Simulation summary

Q: What does WC give for a two-dimensional structure of SnO (tin monoxide) (uniaxial strain of +1% parallel to the shortest primitive vector, no Poisson relaxation)?
A: The calculated band gap is 3.02 eV.

Task: estimate the GGA-PBE result for PbSi2 (C2/m) (+1.6% biaxial strain in the (001) plane).
Answer: density of electronic states g(E) within roughly 0.2 eV on either side of the Fermi level 0.089 states/eV per atom, strain energy per atom 4.330 meV/atom and mean biaxial stress (tension positive) 1.601 GPa

Task: estimate the GGA-PBE result for AlNbC2 (P63mc) (remark: doubtful).
Answer: atomic volume 13.4 Å³/atom

Q: What does PET-MAD-S 1.6 (machine-learned potential) give for a two-dimensional structure of ordered Sn0.5Ge0.5Te (biaxial in-plane strain ε = +2%) (remark: doubtful: it relaxed to a cell whose proportions differ from the given one's by over 8%; without LO-TO splitting)?
A: The highest optical phonon frequency at Γ is 188 1/cm.